crystal; symmetry; functional; remark; result
CsInHgSe2; Cmme; GAM; doubtful: it includes the strain energy of another functional's geometry; E_form -0.25 eV per atom
BaPb5ZrO8; Immm; HSE06; -; E_form -1.64 eV per atom
MgSc2Ir; P4/mmm; r²SCAN; -; E_form -0.63 eV per atom
ScSiSe3; P-31m; PET-OMAD-S+D3(BJ) (machine-learned potential); without LO-TO splitting; highest optical phonon frequency at Γ 568 cm⁻¹